- (0001) surface of ruthenium with all fcc hollow sites occupied by hydrogen atoms, reaction BuSH → SBu* + H* (by S-H scission; BuSH = butanethiol), 1.01 nm² supercell: RPBE//r2SCAN+rVV10 (remark: not checked against measurements) final-state energy with products adsorbed, relative to reactants at infinite separation 1.45 eV